DFT results

RPBE gives gahnite (ZnAl2O4) a formation energy from the elements of -2.44 eV/atom. Measurements on it find a formation enthalpy of -2071.1 kJ/mol (cubic, 298 K). DFT-PBE predicts that InAl3P2Sb2 (Pmm2) has a formation energy from the elements of -0.26 eV/atom. DFT-PBEsol predicts that Li4Al3GaC4 (P-43m) (remark: doubtful) has a formation energy from the elements of -0.07 eV/atom. RPBE+D3 gives PbGe5 (C2/m) (remark: doubtful: it includes the strain energy of another functional's geometry) a formation energy from the elements of 0.16 eV/atom. PBE+D3(BJ) gives Ga2TeSe (R3m) a formation energy from the elements of -0.41 eV/atom. DFT-PBE gives D022-TiGa3 a formation energy from the elements of -0.37 eV/atom. DFT (LDA) gives a two-dimensional (2D) nanosheet of Sn2AsBr (Pmn21) (1 layer) (remark: doubtful: it includes the strain energy of another functional's geometry) a formation energy from the elements of -0.36 eV/atom. PET-MAD-S 1.6+D3(BJ) (machine-learned potential) gives a two-dimensional (2D) nanosheet of GaS (R-3m) (1 layer) a formation energy from the elements of -0.79 eV/atom. DFT-PBEsol predicts that CaMg2Bi2 (P-3m1) has a formation energy from the elements of -0.58 eV/atom. DFT-PBEsol predicts that chalcopyrite LiInSe2 has a formation energy from the elements of -0.84 eV/atom. rev-vdW-DF2 predicts that a sheet of Hf2SSe3 (Pm) (1 layer) has a formation energy from the elements of -1.36 eV/atom. DFT (LDA) predicts that In4PAs3 (Pmm2) (remark: doubtful: it includes the strain energy of another functional's geometry) has a formation energy from the elements of -0.18 eV/atom. DFT-PBE gives MgCdSSe (P3m1) a formation energy from the elements of -0.98 eV/atom. PBE+D3(BJ) gives TiSnSe4 (P21/m) a formation energy from the elements of -0.71 eV/atom. PET-MAD-S 1.6+D3(BJ) (machine-learned potential) predicts that a sheet of Sb4Se3Te3 (Pmn21) (1 layer) has a formation energy from the elements of -0.12 eV/atom. DFT-PBEsol gives Ga2ScAlO6 (P1) a formation energy from the elements of -2.58 eV/atom. DFT-r2SCAN predicts that Cs2SnI6 (Fm-3m) (remark: doubtful: it includes the strain energy of another functional's geometry) has a formation energy from the elements of -1.22 eV/atom. PET-OMat-S+D3(BJ) (machine-learned potential) predicts that a sheet of ScCl3 (R-3) (1 layer) has a formation energy from the elements of -2.37 eV/atom. DFT-PBE predicts that NiS (Fm-3m) has a formation energy from the elements of -0.28 eV/atom. When NiS (millerite, R3m) is measured, the formation enthalpy is -82 kJ/mol (298.15 K). MACE-MPA-0 (machine-learned potential) gives Cu2SeO5 (C2/m) a formation energy from the elements of -0.71 eV/atom. PET-MAD-S 1.6 (machine-learned potential) predicts that PbSi5C6 (Cm) has a formation energy from the elements of 0.09 eV/atom. DFT-PBEsol gives Sb4As2PNF2 (Cm) (remark: doubtful: it includes the strain energy of another functional's geometry) a formation energy from the elements of -0.33 eV/atom. MACE-MPA-0 (machine-learned potential) predicts that Ge7Si5 (P3m1) has a formation energy from the elements of 0.01 eV/atom. DFT (LDA) gives Sc2AlGa3N6 (C2/m) a formation energy from the elements of -1.18 eV/atom. DFT-PBEsol predicts that a two-dimensional (2D) nanosheet of In5GaSe6 (remark: doubtful: it includes the strain energy of another functional's geometry) has a formation energy from the elements of -0.47 eV/atom. DFT-r2SCAN gives LaNbO4 (P2/c) a formation energy from the elements of -3.48 eV/atom. BLYP+D3(BJ) gives In6SbAs4P (Cm) a formation energy from the elements of -0.19 eV/atom. DFT-PBE predicts that Ni3P2Cl2 (C2/m) has a formation energy from the elements of -0.36 eV/atom. PBE+D3(BJ) predicts that Mg2Hg2S3Se (R3m) (remark: doubtful: it includes the strain energy of another functional's geometry) has a formation energy from the elements of -0.77 eV/atom. SevenNet-0 (machine-learned potential) predicts that YInN2 (P3m1) has a formation energy from the elements of -0.74 eV/atom. DFT-PBEsol predicts that Cs2PbSnBr2Cl4 (I4/mmm) has a formation energy from the elements of -1.48 eV/atom. DFT-PBEsol gives MnP-type NiSi (Pnma) (remark: doubtful: it includes the strain energy of another functional's geometry) a formation energy from the elements of -0.58 eV/atom. When it is measured, the formation enthalpy is -20.6 kcal/mol (298 K).